When Cs₃Mo₂O₇Br [P6₃/mmc, no. 194] is calculated with r2SCAN, the electron effective mass is 7.40 m0.

When CaRuIrC2 [I-4m2] is calculated with r2SCAN, the imaginary part of the dielectric constant due to interband transitions at 3 eV is 8.8 and the imaginary part of the dielectric constant due to interband transitions at 5 eV is 6.6.

When BaMgAgAs₂ [I-4m2, no. 119] is calculated with r2SCAN, the unscreened free-carrier plasma energy ħω_p is 3.13 eV, the minimum principal-axis bare plasma energy ħω_p,min is 2.80 eV, the lowest plasmon energy is 11.80 eV, the solar absorptivity of the opaque material is 63 %, the light transmittance τ_v of a 10 nm layer is 53 % and the hyperbolic window width is 0.00 eV.

We ran r2SCAN on YMgAl₄ [P-3m1, no. 164] and found that its reflectance at a wavelength of 450 nm is 70 %, its reflectance at a wavelength of 550 nm is 67 %, its reflectance at a wavelength of 633 nm is 65 % and its reflectance at a wavelength of 650 nm is 66 %.

When Zr₂CoNi₃Si₄ [P-4m2, no. 115] is calculated with r2SCAN, the plasma frequency ω_p is 3.08 eV, the root mean square (RMS) electron velocity on the Fermi surface is 4.14 ×10⁵ m/s, the electrical resistivity times electron MFP is 23.3 ×10⁻¹⁶ Ω m², the lowest plasma frequency ω_p is 2.76 eV, the largest principal plasma frequency is 3.23 eV and the ρ_0λ along the best axis is 21.8 ×10⁻¹⁶ Ω m².

When ScRhAl2 [Pnma] is calculated with r2SCAN, the E_f is -0.87 eV per atom.

We ran r2SCAN on Ba3BiZr2O9 [P-3m1] and found that its nearest-neighbour bond length d(Zr–O) is 2.08 angstrom, its nearest-neighbour bond length d(Bi–O) is 2.21 angstrom and its nearest-neighbour bond length d(Ba–O) is 3.00 angstrom.

We ran r2SCAN on FeRhPt₂ [P4/mmm, no. 123] and found that its average imaginary part of the interband relative permittivity (800–2500 nm) is 51.

We ran r2SCAN on MgIrSn [P4/nmm, no. 129] and found that its wavelength of the reflectance dip is 390 nm and its reflectance at the dip is 35 %.

When Ba₂PuO₂(AsO₄)₂ [C2/m, no. 12] is calculated with r2SCAN, the electron effective mass is 9.80 m0.

When FePd6Au5 [Cmmm] is calculated with r2SCAN, the average Bader volume per Fe atom is 10.8 Å^3, the average Bader volume per Pd atom is 15.3 Å^3 and the average Bader volume per Au atom is 17.4 Å^3.

We ran r2SCAN on MgPd₅Au₂ [I4/mmm, no. 139] and found that its average volume per atom is 15.6 Å³/atom.